Simulation summary

Q: What does LDA on r²SCAN geometries give for the (0001) ESF in beryllium in P63/mmc, No. 194 (remark: not checked against measurements)?
A: The planar fault energy is 780 mJ/m².

Task: estimate the ωB97M-V/SMD//B3LYP-D4 with no outer waters result for the aqueous equilibrium [TeO(OH)5]⁻ + C6H6O2 ⇌ [TeO(C6H4O2)(OH)3]⁻ + 2 H2O (ligand, in any protonation state: catecholate) (remark: not checked against measurements, and ωB97M-V/SMD's mean absolute error on binding constants is 8.1 log units).
Answer: log10(K_eq) at T = 25 °C 5.1 and standard Gibbs free energy of reaction at 25 °C -29.1 kJ/mol

Task: estimate the HSE06 on r²SCAN geometries result for Ge-substituted GaAs (F-43m, 3.7% Ge occupancy on the As site, 8.1×10²⁰ cm⁻³) (periodic array of neutral dopants, at the undoped r2SCAN lattice, no spin-orbit coupling) (remark: not checked against measurements).
Answer: Fermi level depth below the valence band maximum (undoped host, rigid-band approximation, same hole concentration) 0.255 eV and g(E_F) of the undoped host in the rigid-band model at equal hole concentration 5e+21 per eV per cm³

Q: What does HSE06-D3(BJ)//r²SCAN+rVV10 give for the reaction Mo(CO)6 → Mo(CO)5* + CO (neutral ligand's displacement) on monoclinic HfO2(-111) ALD starting surface with 2.3 terminal hydroxyls and 2.3 bridging hydroxyls (OH) per nm² (1.31 nm² cell) (remark: not checked against measurements; a more strongly bound state lies off this path; the barrier may be largely the molecule's release from another site)?
A: The E_a from the adsorbed state is 1.18 eV and the effective energy barrier including the desorption step (largest climb from any state to any later state) is 1.18 eV.

Task: estimate the RPBE//rev-vdW-DF2 result for an adlayer of Cp on Si-terminated HfSi(210) (axes b < c < a) (2.14 nm² cell) (remark: not checked against measurements).
Answer: ΔE_f per adsorbate at 3.3 nm^-2 vs. CH4(g) and H2(g), mean 6.38 eV and ΔE_f per adsorbate at 3.7 nm^-2 vs. CH4(g) and H2(g), mean 6.51 eV

Q: What does HSE06 give for N on O's site in amorphous In-Ga-Zn oxide (In:Ga:Zn = 3:2:1) (at an O site originally bonded to Ga at 1.89 Å, Zn at 1.94 Å, In at 2.18 Å, In at 2.49 Å, Fermi level at the conduction band minimum, against ½N2 and ½O2) (remark: a learned potential made the glass; not checked against measurements, and a related check on crystals missed; a single hole may be bound too weakly; one site in one model)?
A: The defect formation energy, q = 0 is 4.79 eV.

Q: What does optB88-vdW//rev-vdW-DF2 give for the surface reaction Ru(cyclo[CH2CHCHCHCHCH])_ads → Ru_ads + cyclo[CH2CHCHCHCHCH]_ads on Ru(10-11) (remark: the same calculation in rev-vdW-DF2 missed its lab check; the barrier may be too low, as DFT didn't follow the whole path)?
A: The barrier height from the adsorbed reactant to the transition state is 0.61 eV.

Task: estimate the DD-PBE0 result for a single F-for-O substitution in an amorphous oxide with cation composition In:Ga:Zn = 2:1:1 (mean over sites, Fermi level at the conduction band minimum, against ½F2 and ½O2) (remark: a learned potential made the glass; not checked against measurements; the sites that gave a value needn't be typical; some sites trap no further electrons; some of its traps are shallow in r2SCAN, and may ionise in a larger cell).
Answer: defect formation energy, q = -1 0.41 eV

Task: estimate the r²SCAN+rVV10 result for a full inhibitor layer of phenol (bound by phenol + OH* → C6H5O* + H2O) on amorphous SiO2 surface bearing 4.1 OH groups per nm² (1.45 nm² cell, 4.1 molecules per nm²) (remark: one patch of a glass that a learned potential made; the slab has a lower form; this layer may not form).
Answer: maximum pinhole diameter after loss of the most weakly bound molecule 3.1 Å, vdW surface coverage fraction 0.88, largest pinhole diameter 2.5 Å and mean molecular height above the surface, measured to the topmost atom 3.8 Å

Q: What does r²SCAN+rVV10 give for Al0.67Sc0.33N (wurtzite), Y content 8.33% of cation sites ((0001) film at -3% biaxial strain, one quasi-random Al28Sc16Y4N48 cell) (remark: not checked against measurements)?
A: The lattice parameter a is 3.227 Å and the unit-cell edge c is 5.205 Å.

Task: estimate the CCSD(T)//ωB97X-D3(BJ) result for the gas-phase ligand-exchange reaction AlF3 + AlCl3 → AlClF2 + AlCl2F (remark: not checked against measurements).
Answer: H(products) − H(reactants) at 298 K -0.2 kJ/mol

Task: estimate the rev-vdW-DF2 result for HfF4 on O-terminated TiN(111), with 1 ML O in the next-layer N sites and 1/3 of the O atoms capped by H (coverage 1.08 per nm², intact) (remark: not checked against measurements; an idealized termination).
Answer: ΔE_ads (negative means binding) -1.57 eV